crystal, case, functional, remark, result
amorphous HfO2 surface bearing 6.7 OH groups per nm², "reaction OH* + FC6H4NH2 → C6H5FN* + H2O, 1.19 nm² supercell", ωB97M-V//r²SCAN+rVV10, r2SCAN+rVV10 missed its lab check on barriers; a lower path may exist; one patch of a glass that a learned potential made, energy barrier with respect to the adsorbed state 1.16 eV; TS energy relative to separated reactants -0.35 eV
"Si(100)-(2×1), with one H on each dimer atom", "reaction Si-H* + MgCp2 → Si-Mg(C5H5)* + CpH (ligand exchange on a hydrogen-ended surface), 1.18 nm² cell", HSE06-D3(BJ)//r²SCAN+rVV10, not checked against measurements, "activation energy with respect to the adsorbed reactant 1.31 eV; transition state energy with respect to the isolated reactants 0.69 eV; energy barrier of the reverse surface reaction, from adsorbed products 0.68 eV; energetic span δE, max(E_j − E_i) with state j after state i, desorption included 1.31 eV"
bare TiN(100) slab, "reaction SiMe3Cl → SiMe3* + Cl* (SiMe3Cl = chlorotrimethylsilane), 1.16 nm² supercell", RPBE//r²SCAN+rVV10, r2SCAN+rVV10 missed its lab check on barriers; its electronic state is in doubt, energy barrier with respect to the adsorbed state 1.03 eV; TS energy relative to separated reactants 1.40 eV
β-Si3N4(0001) with a mixed termination of 6.0 OH nm⁻² and 6.0 NH nm⁻², "etch step (*N)2SiF2 + H2O(g) → (*N)SiF2(OH) + *NH (H2O breaking the Si-N back bond; once the site has reacted with 1 HF; the site also has a dative bond to *NH2), 1.50 nm² surface cell", r²SCAN+rVV10, "this method missed its lab check on barriers; the surface is metastable, as it has a lower form", reaction barrier measured from the adsorbed initial state 1.03 eV; barrier height relative to the separated reactants 0.18 eV; backward barrier from a reaction intermediate 0.36 eV
amorphous SiO2 with 4.1 OH per nm², "reaction O-SiH(NMe2)2* → O-SiH2(NMe2)* + MeN=CH2 (β-hydride elimination; following O-H* + SiH(NMe2)3 → O-SiH(NMe2)2* + HNMe2; the grafted Si is bonded to one O of the surface), 1.45 nm² cell", r²SCAN+rVV10, not checked against measurements; one patch of a glass that a learned potential made, "forward activation energy 3.07 eV; energy barrier of the reverse surface reaction, from adsorbed products 1.49 eV"
H-covered 4H-SiC(000-1) with bilayer steps, "reaction Al(CH3)3(g) + H* → Al(CH3)2* + CH4(g) (exchange with a surface group; the two bonds swap partners) at a surface Si atom at a step's edge, 2.62 nm² cell", ωB97M-V//r²SCAN+rVV10, not checked against measurements, "activation energy with respect to the adsorbed reactant 2.10 eV; transition state energy with respect to the isolated reactants 1.34 eV; energy barrier of the reverse surface reaction, from adsorbed products 1.65 eV; energetic span δE, max(E_j − E_i) with state j after state i, desorption included 2.10 eV"
"Si0.5Ge0.5(100), with OH on each dimer's Si and H on its Ge, on alternate sides of the row", "reaction Ge-H* + aniline → Ge-NHPh* + H2, 1.22 nm² supercell", ωB97M-V//r²SCAN+rVV10, r2SCAN+rVV10 missed its lab check on barriers; one random arrangement of the alloy, energy barrier with respect to the adsorbed state 1.82 eV; TS energy relative to separated reactants 1.03 eV
amorphous GeO2, "reaction Ge-O + H2O → Ge-OH + H-O of one molecule with one Ge-O bond, at one 1.76 Å bond picked as typical, with the attacked Ge bonded to 4 O, and the leaving O to 2 Ge at an angle of 126° to the bond", r²SCAN+rVV10, "barely checked against measurements; a learned potential made the glass; other bonds change too; probably about 0.2 eV too low, to judge by coupled cluster on molecules; the highest of 2 saddles; includes the molecule's move from another atom, where it may react more easily", activation energy relative to the molecule's lowest-energy state next to the bond 1.44 eV